Q: What does r2SCAN molecular dynamics give for one impact of a neutral 25 eV Ar atom on fluorinated monoclinic HfO2(-111) surface with 18.3 F atoms per nm² (75° off-normal incidence, trajectory 0.66 Å from F sitting 1.8 Å above the top and 1.29 Å from F sitting 1.0 Å above the top, 0 K substrate, depths referenced to the uppermost host atom, positive downward, negative above it) (remark: one trajectory, not a mean)?
A: The nearest-neighbor distance d_NN of the projectile at 1.2 fs is 3.25 Å, the nearest-neighbor distance d_NN of the projectile at 7.1 fs is 2.86 Å, the nearest-neighbor distance d_NN of the projectile at 13 fs is 2.58 Å, the nearest-neighbor distance d_NN of the projectile at 18.9 fs is 2.47 Å, the nearest-neighbor distance d_NN of the projectile at 24.9 fs is 2.53 Å and the nearest-neighbor distance d_NN of the projectile at 30.8 fs is 2.76 Å.